DFT results

[the study of doping limits (r2SCAN+rVV10, against HSE06's band edges)] ZnHfN2 (Pna21): p-type doping limit above the valence-band top = 1.40 eV, n-type doping limit below the conduction-band bottom = 1.09 eV
[the study of doping limits (r2SCAN, against HSE06's band edges)] Ba2GeO4 (Pna21): p-type doping limit above the valence-band top = 1.30 eV
[the study of doping limits (r2SCAN, against HSE06's band edges)] Cd2SiO4 (R-3): p-type doping limit above the valence-band top = 2.02 eV
[the study of doping limits (r2SCAN+rVV10, against HSE06's band edges)] In2MoO6 (P321): p-type doping limit above the valence-band top = 2.32 eV, n-type doping limit below the conduction-band bottom = 0.17 eV
[the study of doping limits (r2SCAN, against HSE06's band edges)] LaOSe (Cmce): p-type doping limit above the valence-band top = -0.78 eV
[the study of doping limits (r2SCAN+rVV10, against HSE06's band edges)] MgHg4Te5 (I-4): p-type doping limit above the valence-band top = -0.08 eV, n-type doping limit below the conduction-band bottom = -0.27 eV, lower doping limit = -0.27 eV
[the study of doping limits (r2SCAN+rVV10, against HSE06's band edges)] Sm3TmO6 (Ia-3): p-type doping limit above the valence-band top = 0.50 eV, n-type doping limit below the conduction-band bottom = -0.17 eV
[the study of doping limits (r2SCAN, against HSE06's band edges)] Si5O(PO4)6 (R-3): p-type doping limit above the valence-band top = 1.36 eV
[the study of doping limits (r2SCAN, against HSE06's band edges)] In2AlN3 (Cmc21): p-type doping limit above the valence-band top = 0.05 eV, n-type doping limit below the conduction-band bottom = -1.95 eV, lower doping limit = -1.95 eV
[the study of doping limits (r2SCAN, against HSE06's band edges)] Sr2Ge (Fm-3m): p-type doping limit above the valence-band top = -0.01 eV, n-type doping limit below the conduction-band bottom = -0.86 eV
[the study of doping limits (r2SCAN, against HSE06's band edges)] Zn3Mo2O9 (P21/m): p-type doping limit above the valence-band top = 1.13 eV
[the study of doping limits (r2SCAN, against HSE06's band edges)] Ag2MgSiTe4 (I-4): p-type doping limit above the valence-band top = 0.22 eV, n-type doping limit below the conduction-band bottom = 0.95 eV
[the study of doping limits (r2SCAN+rVV10, against HSE06's band edges)] Ga2GeTe (I-42d): p-type doping limit above the valence-band top = -0.18 eV, n-type doping limit below the conduction-band bottom = 0.41 eV
[the study of doping limits (r2SCAN, against HSE06's band edges)] ScInS3 (I41/amd): p-type doping limit above the valence-band top = 1.16 eV, n-type doping limit below the conduction-band bottom = -0.02 eV
[the study of doping limits (r2SCAN+rVV10, against HSE06's band edges)] Ba3Rh(CN)3 (P63/m): p-type doping limit above the valence-band top = -0.19 eV
[the study of doping limits (r2SCAN, against HSE06's band edges)] LiBiO3 (R-3): p-type doping limit above the valence-band top = 2.09 eV